[DFT (r2SCAN)] TiNiSnS3, sheet: work function Φ = 4.01 eV
[DFT (PBEsol)] AgTeF6 (Fm-3m) (remark: without LO-TO splitting): ω_max(Γ) = 458 1/cm
[hybrid DFT (HSE06)] ScTlGeBr6 (P312): calculated minimum vertical band gap = 3.843 eV, hole effective mass (harmonic mean over directions) = 2.883 mₑ
[DFT (r2SCAN)] TaNi2Al3 (P4/mmm): DOS near E_F (about ±0.4 eV) = 0.394 states/eV per atom
[hybrid DFT (HSE06)] Pd8InGa2(001) slab (Immm), 18.2 Å thick film (remark: doubtful: it includes the strain energy of another functional's geometry): surface energy γ = 1.41 J m-2
[SCAN+rVV10] CaPtAl4 (P21/m), Zn_Al defect (4-fold site), sublattice concentration 1/16: DOS near E_F (about ±0.4 eV) = 0.315 states/eV per atom
[v2-sregTM] MgLaScIn (F-43m), O_i^× defect, 32 atoms per supercell: DOS near E_F (about ±0.4 eV) = 0.713 states/eV per atom
[SOGGA] Sc3Ir2Cu (P4/mmm), Sc_Ir^× defect, pure-element reservoirs, 24-atom supercell (remark: doubtful: it includes the strain energy of another functional's geometry): formation energy E_f = 2.57 eV